Computed values

Within PBEsol on HSE06 geometries, a Ni-on-Si substitution in 4H-SiC (4H polytype, charge -2, spin 1, on the hexagonal site of Si, about C3v symmetry) is found to have a net spin on all the C atoms of 0.71 electrons, a net spin on all the Ni atoms of 1.12 electrons and a net spin on all the Si atoms of 0.17 electrons. Cu on C's site in C in Fd-3m (charge 0, spin 3/2, about Td symmetry) was studied in DD-PBE0 on HSE06 geometries, where its net spin on all the C atoms equals 2.28 electrons and its net spin on all the Cu atoms equals 0.71 electrons. Within r²SCAN on HSE06 geometries, a complex of a C-on-O substitution and a Ga-on-Si substitution in alpha-quartz SiO$_2$ in P3$_2$21, no. 154 (charge -1, spin 1, about C1 symmetry) is found to have a net spin on all the C atoms of 1.71 electrons, a net spin on all the Ga atoms of 0.02 electrons, a net spin on all the O atoms of 0.21 electrons and a net spin on all the Si atoms of 0.07 electrons. Within HSE06 hybrid DFT, a complex of a C-on-O substitution and a F-on-O substitution in monoclinic HfO$_2$ in P2$_1$/c, no. 14 (charge 0, spin 1/2, on the O site with 4 Hf at a mean 2.20 Å and the O site with 3 Hf at a mean 2.08 Å, about C1 symmetry) (remark: this charge is never the stable one) is found to have a net spin on all the C atoms of 0.68 electrons, a net spin on all the F atoms of 0.00 electrons, a net spin on all the Hf atoms of 0.14 electrons and a net spin on all the O atoms of 0.18 electrons.